Simulation summary

Task: estimate the DD-PBE0 on HSE06 geometries result for substitutional Co in Ge (at the measured lattice, charge -2, spin 3/2, about Td symmetry, nucleus: Ge with 1 Co at 2.35 Å and 3 Ge at 2.45 Å, 2.35 Å from the atom with the most spin, mean of 4 alike) (remark: the isotropic part lacks core polarization).
Answer: ⁷³Ge isotropic HF parameter a -12.9 MHz and anisotropic ⁷³Ge hyperfine coupling constant b (A∥ = a + 2b) -0.43 MHz

Task: estimate the DD-PBE0 on HSE06 geometries result for substitutional Au on the Ge site in rutile GeO2 (charge 0, spin 1/2, about C2h symmetry, nucleus: Ge with 6 O at 1.82 to 1.93 Å, 2.94 Å from the atom with the most spin, mean of 2 alike) (remark: the isotropic part lacks core polarization).
Answer: ⁷³Ge isotropic HF parameter a 6.45 MHz and anisotropic ⁷³Ge hyperfine coupling constant b (A∥ = a + 2b) -0.16 MHz

Q: What does r2SCAN on HSE06 geometries give for a W interstitial defect in zincblende Si0.5Ge0.5 (an ordered alloy, charge +1, spin 1/2, about C3v symmetry, nucleus: Ge with 4 Si at 2.40 Å, 4.92 Å from the atom with the most spin) (remark: sensitive to the k-mesh; the isotropic part lacks core polarization)?
A: The ⁷³Ge isotropic HF parameter a is -20.0 MHz and the anisotropic ⁷³Ge hyperfine coupling constant b (A∥ = a + 2b) is -3.99 MHz.